r2SCAN+rVV10 run on one H2S molecule on free-standing graphene with a ten-atom hole (two fused rings) whose 8 rim atoms each carry one H (remark: r2SCAN+rVV10 missed its lab check on the few such cases measured; a lower path may be missing) finished: energy at the translocation transition state relative to the isolated gas species and membrane = 0.35 eV, permeation barrier height E(TS) − E(physisorbed) = 0.62 eV